Calculated properties

We ran GFN1-xTB (tight binding) on SiGe3 (space group No. 160) ((0001) biaxial strain, ε_∥ = +3%, ε_⊥ = 0) and found that its lowest optical phonon at the zone centre (negative if imaginary) is 48.77 cm⁻¹. We ran optB88-vdW on CaLaIr2 (space group Fm-3m) and found that its volume is 22 Å³/atom.